a regular Si-Ge bond near the interface of SiO2 on Ge(001), 0.2 Å into the amorphous SiO2 from interface 2, total charge 0, reaction: Si-Ge + H2O → Si-OH + H-Ge by DFT-r2SCAN (remark: one path at one site in one model; not checked against measurements) -> energy of the initial state relative to the neutral site alone and H2O in the gas -0.21 eV, energy of the transition state relative to the neutral site alone and H2O in the gas 0.74 eV, energy of the final state relative to the neutral site alone and H2O in the gas -0.27 eV